Computed values

| Formula | System | Theory | Remark | Result |
|---|---|---|---|---|
| H/Si(110) surface, H-covered everywhere but the reaction site | reaction CH3* + H* → CH4(g) (recombinative desorption) at two bonded surface atoms (Ge-CH3 and Ge-H), 1.25 nm² surface cell | transition-state theory on HSE06-D3(BJ)//r2SCAN+rVV10 | r2SCAN+rVV10 missed its lab check on barriers | log₁₀ of the first-order rate constant for crossing the barrier from the start of the path, in s⁻¹, at 400 °C -5.8; log₁₀ of the first-order rate constant for crossing the barrier from the start of the path, in s⁻¹, at 600 °C -1.3; log₁₀ of the first-order rate constant for crossing the barrier from the start of the path, in s⁻¹, at 800 °C 1.5; log₁₀ of the first-order rate constant for crossing the barrier from the start of the path, in s⁻¹, at 1000 °C 3.5 |
| clean strained-Si (001) surface (2×1, −1.5% in-plane strain) | reaction GeH4(g) → GeH3* + H* (dissociative adsorption) at the two atoms of one dimer (bare Si and bare Si), 2.29 nm² surface cell | transition-state theory on rev-vdW-DF2//r2SCAN+rVV10 | r2SCAN+rVV10 missed its lab check on barriers | log10 of the surface reaction rate constant in s⁻¹, starting from the adsorbed state, at 800 °C 10.4; log10 of the surface reaction rate constant in s⁻¹, starting from the adsorbed state, at 1000 °C 10.6 |
| α-cristobalite SiO₂(101) with a single-silanol density of 4.9 × 10^14 cm⁻² | etch step (*O)3Si(OH) + HF(g) + HF(g) → (*O)2SiF(OH) + *OH + HF(g) (HF breaking the Si-O back bond, with a second HF as the proton's relay), 1.63 nm² surface cell | transition-state theory on HSE06-D3(BJ)//r2SCAN+rVV10 | r2SCAN+rVV10 missed its lab check on barriers | log10 of the surface reaction rate constant in s⁻¹ at 25 °C, from the adsorbed state -12.7; log10 of the surface reaction rate constant in s⁻¹ at 250 °C, from the adsorbed state -2.1; log10 of the surface reaction rate constant in s⁻¹ at 600 °C, from the adsorbed state 3.6 |
| amorphous Si3N4 with 4.3 NH2 and 4.3 NH per nm² | reaction N-H* + HfCl4 → N-HfCl3* + HCl (first ligand exchange), 1.16 nm² surface cell | transition-state theory on r2SCAN+rVV10 | this method missed its lab check on barriers; a lower path may exist; its edge-sharing tetrahedra may be unusually reactive; one patch of a glass that a learned potential made; the products lie above the transition state | log10 of the surface reaction rate constant in s⁻¹, starting from the adsorbed state, at 100 °C -1.2; log10 of the surface reaction rate constant in s⁻¹, starting from the adsorbed state, at 200 °C 1.9; log10 of the surface reaction rate constant in s⁻¹, starting from the adsorbed state, at 300 °C 4.0; log10 of the surface reaction rate constant in s⁻¹, starting from the adsorbed state, at 400 °C 5.4 |
| H-terminated Si₀.₇₅Ge₀.₂₅(001)-(2×1) at the in-plane lattice parameter of Si (−1.0% strain) | reaction H* + H* → H2(g) (recombinative desorption) at the two atoms of one dimer (Ge-H and Ge-H), 2.36 nm² surface cell | transition-state theory on ωB97M-V//r2SCAN+rVV10 with a CCSD(T) cluster correction | r2SCAN+rVV10 missed its lab check on barriers; one random arrangement of the alloy | lg(k/s⁻¹) at 400 °C -4.7; lg(k/s⁻¹) at 600 °C -0.5; lg(k/s⁻¹) at 800 °C 2.2; lg(k/s⁻¹) at 1000 °C 4.0 |
| otherwise clean GaAs(001)-β2(2×4) | reaction H* + H* → H2(g) (recombinative desorption) at a threefold atom at the trench's edge and the dimer atom that it bears (Ga-H and As-H), 2.55 nm² cell | transition-state theory on r2SCAN+rVV10 | this method missed its lab check on barriers; a higher saddle may lie on the way | lg(k/s⁻¹) at 400 °C 2.1; lg(k/s⁻¹) at 550 °C 4.2; lg(k/s⁻¹) at 700 °C 5.6 |
| AlN(101̄0) surface with every top-layer Al capped by one NH₂ and every top-layer N capped by one H | reaction N-H* + MoO2Cl2 → N-MoO2Cl* + HCl (first ligand exchange), 0.93 nm² surface cell | transition-state theory on r2SCAN+rVV10 | this method missed its lab check on barriers; a lower path may exist; the products lie above the transition state | log10 of the surface reaction rate constant in s⁻¹, starting from the adsorbed state, at 100 °C 6.1; log10 of the surface reaction rate constant in s⁻¹, starting from the adsorbed state, at 200 °C 7.6; log10 of the surface reaction rate constant in s⁻¹, starting from the adsorbed state, at 300 °C 8.5; log10 of the surface reaction rate constant in s⁻¹, starting from the adsorbed state, at 400 °C 9.2 |
| H/Si(001)-(2×1) with one subsurface C atom under the active site | reaction H* + H* → H2(g) (recombinative desorption) at neighbouring atoms of two dimers in one row (Si-H and Si-H), 2.36 nm² surface cell | transition-state theory on RPBE//r2SCAN+rVV10 | r2SCAN+rVV10 missed its lab check on barriers | lg(k/s⁻¹) at 400 °C -4.5; lg(k/s⁻¹) at 600 °C -0.4; lg(k/s⁻¹) at 800 °C 2.3; lg(k/s⁻¹) at 1000 °C 4.1 |